Zr6Ni16Si7 (Fm-3m): calculated and measured properties

Lattice constant a
- calculated, PBE: 11.45 Å
- lab: 11.423 Å (Mg6Cu16Si7 type)
- lab: 11.47 Å (G phase, Mg6Mn23 type)
- lab: 11.464 Å (Th6Mn23 type (G phase))